* hydrogenated amorphous silicon, with 10% H (modelled as H12Si108), reaction Si-H + HCl → Si-Cl + H2 of one molecule with one Si-H bond, at one 1.49 Å bond picked for a low transition state, with the attacked Si bonded to H at 1.49, Si at 2.34, Si at 2.36 and Si at 2.37 Å, and the leaving H to 1 Si, in the product: r2SCAN+rVV10 (remark: a learned potential made the glass) distance of the molecule's chlorine atom from the attacked silicon atom 2.14 angstrom
* hydroxylated (111) surface of bixbyite-type In₂O₃, bearing 3.4 bridging OH groups per square nanometre, reaction OH* + HCOOH → O2CH* + H2O (surface group's replacement), surface cell area 1.78 nm²: HSE06-D3(BJ)//r2SCAN+rVV10 (remark: not checked against measurements; no saddle was found; the barrier from the intact adsorbed state is unknown; the product isn't quite the equation's) ΔE‡_overall, largest rise from any state to a subsequent one, desorption step included 0.65 eV
* amorphous oxide with a metal composition of In:Ga:Zn = 4:1:1, O atom (bonded to 3 In and 1 Zn at 1.93 to 2.48 Å), pristine structure from quench run 7: r2SCAN with semicore states (remark: such values missed their lab check; a learned potential made the glass) NQCC C_Q for ¹⁷O 3.25 MHz
* non-crystalline Ga₂O₃, O atom (bonded to 3 Ga; 3.96 Å from the defect) at an O vacancy holding one H (charge +1; as H on metal; the missing O was bonded to 3 Ga; nearest metals Ga at 1.7 Å, Ga at 1.9 Å, Ga at 2.8 Å, Ga at 2.9 Å and Ga at 3.2 Å): LAK on r2SCAN geometries (remark: such values missed their lab check; a learned potential made the glass) NQCC C_Q for ¹⁷O 7.05 MHz
* wurtzite zinc monoxide (space group P6₃mc), N_O–Na_Zn center, charge +2, spin 1, about C1 symmetry, nucleus: O with 4 Zn at 1.93 to 1.98 Å, 2.99 Å from the atom with the most spin: DD-PBE0 on HSE06 geometries Fermi contact hyperfine coupling a_iso of ¹⁷O -3.07 MHz, A_dip(¹⁷O) (A∥ = A_iso + 2A_dip) -1.42 MHz, ¹⁷O quadrupolar coupling constant CQ -0.62 MHz, Voronoi atomic spin population ρ 0.014 electrons
* reaction 2 Ni(iPr-dad)2(g) + 3/2 [Al(N(CH3)2)3]2(g) → Ni2Al3(s) + 9 CH3NCH2(g) + 8 CH3CCH(g) + 8 HCN(g) + 33/2 H2(g), iPr-dad: 1,4-diisopropyl-1,4-diazabutadiene: ωB97M(2) with measured sublimation enthalpies and rev-vdW-DF2's formation energy of the solid (remark: the same calculation in ωB97M-V missed its lab check) enthalpy of reaction at 298 K 39.77 eV
* reaction NiCp(NO)* → Ni(Cp)* + NO* on Si-terminated NiSi2(111) precovered with 5.2 I per nm², 1.15 nm² surface supercell: harmonic transition-state theory on optB88-vdW//rev-vdW-DF2 (remark: the same calculation in rev-vdW-DF2 missed its lab check on clean surfaces' barriers; an adsorbed state may be short-lived; may be too fast, as any rise to the separated fragments isn't counted) decadic logarithm of the forward rate coefficient in s⁻¹ at 200 °C 8.3, decadic logarithm of the forward rate coefficient in s⁻¹ at 300 °C 9.2, decadic logarithm of the forward rate coefficient in s⁻¹ at 400 °C 9.9
* zinc telluride (space group F-43m), Al_Zn–v_Te center, charge +1, Cs symmetry, local vibrational mode: the highest of 4: r²SCAN (remark: the structure may be metastable in r2SCAN) vibrational frequency in the harmonic approximation 280 cm-1, harmonic vibrational frequency (64-site supercell, single k-point) 278 cm-1
* elemental iron (space group Im-3m), (100) cleavage through a layer of substitutional Si on Fe sites, Si coverage 3.22 atoms nm⁻² or 1 per 4 primitive 1×1 cells, no net cell charge, cleavage through a 1.39 Å interlayer gap: RPBE on rescaled PBEsol geometries (remark: not checked against measurements) change in rigid work of separation per Si atom relative to the pure crystal -0.34 eV, critical cleavage stress σc for rigid separation, estimated at the PBEsol peak-stress opening 29.6 GPa, relative change in peak traction with respect to the pure crystal, estimated at the PBEsol peak opening -2.0 %
* a Si vacancy near the interface of SiO2 on 4H-SiC(1-100), 5.5 Å into the 4H-SiC from interface 1, at a site bonded to 4 C: r²SCAN (remark: one site in one model; one charge is only metastable; the same calculation in HSE06 missed its lab check) (-3/-4) charge transition level above the VBM of 4H-SiC 2.99 eV
* HF-driven scission of the Ge–O bond of Ge(GeH₃)₃–OGeH₃, a cluster model of native germanium oxide, in aqueous solution, 3 extra explicit H2O, [etchant] = 1 M, associative pathway: ωB97M-V/SMD//B3LYP-D4 (remark: this method missed its lab check; rough, as its top isn't a saddle) gas-phase electronic contribution to the activation free energy at 25 °C 202.2 kJ/mol, continuum solvation contribution to the Gibbs energy of activation at 25 °C -187.1 kJ/mol, ZPE correction to the activation free energy at 25 °C 3.6 kJ/mol, thermal enthalpy contribution to ΔG‡ at 25 °C 4.2 kJ/mol, entropic contribution (−TΔS‡) to the Gibbs free energy of activation at 25 °C 44.0 kJ/mol
* amorphous In-Ga oxide (In:Ga = 2:1), Ga atom (bonded to 5 O; 2.98 Å from the defect) at an O vacancy holding one H (charge -1; as H on metal; the missing O was bonded to 2 In and 1 Ga; nearest metals Ga at 1.9 Å, In at 2.1 Å, In at 2.3 Å, In at 3.2 Å and Ga at 3.3 Å): r²SCAN (remark: such values missed their lab check; a learned potential made the glass; metals trap two of the electrons, and in HSE06 such forms are almost never as stable as charge +1) gallium-71 quadrupolar coupling C_Q 9.6 MHz, electric-field-gradient (EFG) asymmetry η 0.34